We ran r2SCAN meta-GGA on the (11-20) PtPd3 surface (P-6m2, #187) (8.2 Å slab) (remark: doubtful) and found that its mean density of states in a window of roughly ±0.2 eV centred on EF is 2.047 states/eV per atom.
When Hg2SeS (P21/m) is calculated with PET-OMat-S+D3(BJ) (machine-learned potential) (remark: doubtful: the cell and its end members may not have kept one structure), the mixing enthalpy with respect to Pnma HgS and Pnma HgSe is 3.970 meV atom⁻¹.
When the (110) Ti5Co3Al2 surface (P4/mmm, #123) (4.0 Å slab) is calculated with BEEF-vdW, the magnetization M is 0.11 Bohr magnetons per atom.
We ran HSE06 hybrid DFT on a neutral missing mercury atom (V_Hg) (site 1 of 2) in MgHgSe2 (P1, #1) (32 atoms/cell) and found that its calculated largest gap near EF is 1.617 eV and its calculated energy of the lowest unoccupied state relative to the highest occupied state is 1.617 eV.
We ran HSE06 hybrid DFT on the (110) Mg2V2O7 surface (C2/m, #12) (5.0 Å slab) and found that its mean distance to the closest neighbouring atom is 1.749 Å, its height difference between the highest and lowest nuclei in the film is 4.197 Å and its minimum interatomic distance is 1.674 Å.
When a sheet of Ta2W3S8Se2 (Cm) (1 layer) is calculated with DFT-LDA (remark: doubtful: it includes the strain energy of another functional's geometry), the heat of formation is -0.96 eV atom⁻¹.
When the (010) Y5CS5 surface (C2/m, #12) (8.1 Å slab) is calculated with HISS, the electron work function is 2.67 eV.
When the (110) surface of ScAg4 (I4/m) (9.2 Å film) is calculated with AM05, the electron work function is 3.94 eV.
We ran HSE06 hybrid DFT on the (001) surface of Pt5PdCu6 (P2/m) (13.0 Å film) and found that its electron work function is 5.26 eV.
When a neutral missing selenium atom (V_Se) (site 2 of 3) in Ta2Se3Te (P-6m2, #187) (36 atoms/cell) is calculated with SG4, the mean density of states in a window of roughly ±0.4 eV centred on EF is 0.679 states/eV per atom.
We ran PBEsol+D3(BJ) on the (11-20) KNaGe2As2 surface (P3m1, #156) (5.7 Å slab) and found that its electron affinity (EA) is 2.54 eV.
When the (100) Pb3SSeTe surface (C2/m, #12) (6.5 Å slab) is calculated with optB86b-vdW (remark: doubtful: it includes the strain energy of another functional's geometry), the γ_surf is 0.65 J/m².
We ran r2SCAN meta-GGA on Ba6IrO2 (C2/m, #12) and found that its mean density of states in a window of roughly ±0.4 eV centred on EF is 0.657 states/eV per atom.
When InSn2Te3 (P-3m1, #164) is calculated with DFT (PBEsol), the mean density of states in a window of roughly ±0.2 eV centred on EF is 0.400 states/eV per atom.
We ran r2SCAN+SOC on Y2HfN3 (I4/mmm, #139) and found that its mean density of states in a window of roughly ±0.2 eV centred on EF is 0.178 states/eV per atom.
When a magnesium substitutional on scandium (Mg_Sc) (site 2 of 2) in Sc4ZrPd5 (P4/mmm, #123) (dopant: Mg, 12.5%) is calculated with r2SCAN+SOC, the mean density of states in a window of roughly ±0.4 eV centred on EF is 0.703 states/eV per atom.
We ran GAM on the (10-11) Co3Ni2 surface (R-3m, #166) (8.5 Å slab) (remark: doubtful: it includes the strain energy of another functional's geometry) and found that its γ_surf is 2.52 J/m².
When Nb substituting for Se (site 1 of 2) in γ-InSe (R3m) (1 in 14) is calculated with r2SCAN+D3(BJ), the length of lattice vector a is 4.054 Å, the lattice constant c is 24.20 Å, the average nearest-neighbor distance at the 3-coordinate dopant site is 2.677 Å and the relative change in volume per atom is -3.244 %.
When the (010) surface of Cu2CdIn2Se5 (Cm) (4.1 Å film) is calculated with N12, the ionisation energy is 4.70 eV.
We ran HSE06 hybrid DFT on a chlorine substitutional on carbon (Cl_C) (2-fold site) in Mg2C3 (P2_1/c, #14) (site fraction 1/18) and found that its calculated largest gap near EF is 1.167 eV, its calculated energy of the lowest unoccupied state relative to the highest occupied state is 1.167 eV, its net μ_spin per cell is 1 μB and its maximum local spin moment is 0.172 μB.
We ran TASK on the (010) surface of SrTlO2Br (P21/m) (4.4 Å film) and found that its calculated energy band gap is 3.77 eV.
When Sr3SeTe2 (Immm, #71) is calculated with r2SCAN meta-GGA, the calculated energy band gap is 2.18 eV.
We ran r2SCAN meta-GGA on the (010) LaTl5Te4 surface (C2/m, #12) (6.9 Å slab) and found that its mean distance to the closest neighbouring atom is 3.171 Å, its height difference between the highest and lowest nuclei in the film is 6.008 Å and its minimum interatomic distance is 3.040 Å.
We ran HISS on the (010) Ta11W surface (Cmmm, #65) (13.9 Å slab) and found that its electron work function is 5.01 eV.
We ran r2SCAN meta-GGA on HfNbTa6C4 (Cm, #8) and found that its heat of formation is -0.72 eV atom⁻¹.
When the (11-20) Co3Al4 surface (R3m, #160) (5.4 Å slab) is calculated with DFT (PBEsol), the mean density of states in a window of roughly ±0.2 eV centred on EF is 0.849 states/eV per atom, the spin polarization near EF is -46.45 % and the maximum local spin moment is 1.560 μB.
When Sn4Zn4Te5Se3 (Cmm2, #35) is calculated with DFT-LDA (remark: doubtful: it includes the strain energy of another functional's geometry), the heat of formation is -0.23 eV atom⁻¹.
We ran HSE06 hybrid DFT on a gold substitutional on zinc (Au_Zn) in Ti5ZnGa2 (C2/m, #12) (site fraction 1/4) and found that its mean density of states in a window of roughly ±0.4 eV centred on EF is 0.652 states/eV per atom.
When an indium substitutional on zinc (In_Zn) in CdZnS2 (I-4m2, #119) (site fraction 1/8) is calculated with HSE06 hybrid DFT (remark: doubtful: it includes the strain energy of another functional's geometry), the substitution energy E_sub is 1.56 eV.
When ZrAuIn2 (P4/mmm, #123) is calculated with vdW-DF2, the mean density of states in a window of roughly ±0.4 eV centred on EF is 0.440 states/eV per atom.
When Ta2Nb5MoAsP7 (Cm) (middle pair) is calculated with DFT (PBEsol) (remark: doubtful), the defect–defect interaction energy (negative if attractive) is -0.002 eV.
We ran r2SCAN+D3(BJ)-ATM+SOC on the (11-20) LaIrZn surface (P-6m2, #187) (4.3 Å slab) and found that its γ_surf is 1.07 J/m².